| compound | symmetry | method | remark | ΔEf [eV per atom] | experiment |
|---|---|---|---|---|---|
| trigonal ordered In0.5Ga0.5S0.5Se0.5 | P-3m1, No. 164 | PBE+D3(BJ) | - | -0.55 | - |
| rhombohedral ordered Al0.5In0.5GaS3 | R3, No. 146 | DFT (PBE) | - | -0.62 | - |
| NbOBrI | C2 | DFT-LDA | doubtful: it includes the strain energy of another functional's geometry | -1.80 | - |
| MoP | P63/mmc | DFT (PBEsol) | - | -0.71 | - |
| tetragonal ordered Rb0.25K0.75Bi2 | P-4m2, No. 115 | DFT (PBEsol) | - | -0.31 | - |
| La3PTe2 | I4/mmm | PBE+D3 | doubtful: it includes the strain energy of another functional's geometry | -1.61 | - |
| ZrSi2O6 | C222 | DFT-LDA | doubtful: it includes the strain energy of another functional's geometry | -3.22 | - |
| orthorhombic ordered Cd0.75Zn0.25S0.5Se0.5 | Cmm2, No. 35 | MACE-MPA-0+D3(BJ) (machine-learned potential) | - | -0.66 | - |
| hexagonal BN | P-6m2, No. 187 | PET-OMAD-S (machine-learned potential) | doubtful: it includes the strain energy of another functional's geometry | -1.36 | BN (phase not stated): formation enthalpy = -254.1 kJ/mol, or -1.317 eV/atom (298 K) |
| PdAuSn8 | C222 | DFT (PBEsol) | - | -0.21 | - |
| monoclinic HfO9Pb3SnZr | Pm, No. 6 | DFT (PBEsol) | - | -2.25 | - |
| orthorhombic B4Co | Pnnm, No. 58 | revPBE | doubtful: it includes the strain energy of another functional's geometry | -0.03 | - |
| hexagonal In2S5Zn2 | P63mc, No. 186 | PET-OMAD-S+D3(BJ) (machine-learned potential) | - | -0.70 | - |
| rutile O2Sn | P42/mnm, No. 136 | r2SCAN meta-GGA | - | -1.90 | formation enthalpy = -138.8 kcal/mol, or -2.006 eV/atom (rutile) |
| rhombohedral BiSb7Te12 | R3m, No. 160 | PBE+D3(BJ) | - | -0.14 | - |
| rhombohedral Al5In4Ni6 | R3, No. 146 | r2SCAN meta-GGA | doubtful: it includes the strain energy of another functional's geometry | -0.41 | - |
| tetragonal KLaO6SnZr | I4/mmm, No. 139 | DFT (PBEsol) | doubtful: it includes the strain energy of another functional's geometry | -2.78 | - |
| PdTa2S4Se2 | Cm | PBE+D3(BJ) | - | -0.85 | - |
| hexagonal Co3Ge2SiTi3 | P-6, No. 174 | SCAN | doubtful: it includes the strain energy of another functional's geometry | -0.67 | - |
| triclinic Ca4HfO12Sn3 | P-1, No. 2 | SevenNet-l3i5+D3(BJ) (machine-learned potential) | - | -2.66 | - |
| InN | F-43m | PET-MAD-S 1.6 (machine-learned potential) | - | -0.11 | InN (P63mc): formation enthalpy = -4.8 kcal/mol (298 K) |
| rhombohedral GeNa2O6Te | R3, No. 146 | PBEsol+D3(BJ) | doubtful: it includes the strain energy of another functional's geometry | -1.70 | - |
| RbKSn2O3 | R-3m | PBE+D3(BJ) | - | -1.50 | - |
| NiZnSn8 | C222 | PET-OMat-S (machine-learned potential) | - | -0.03 | - |